Rh(001) on In2O3(01−12) (corundum structure) | r2SCAN+rVV10 | film–substrate separation: 1.77 Å